With HSE06+D3, we obtain for C₂N₂Te (space group No. 64) (at 4.5 GPa) a conduction-band effective mass of 0.75 m_e.